Calculated properties

Crystal	Symmetry	Functional	Result
MnGaAsTe	P-4m2	r²SCAN	largest atomic moment 3.94 μB; magnetisation 0.01 T; size of the spin polarisation at Fermi level 43 %; lead of parallel spins over the best other order -360 meV per magnetic atom
BaCaAl4O8	Imm2	HSE06	formation energy -3.2 eV per atom
LaRu3B2	P6/mmm	r²SCAN	formation energy -0.4 eV per atom
Hg2SnF6	C2/m	HSE06	theoretical least direct gap 4.25 eV